Simulation summary

Calculations on CdSnSTe (R3m) with MACE-MPA-0 (machine-learned potential) yield a V/N of 27 Å^3/atom.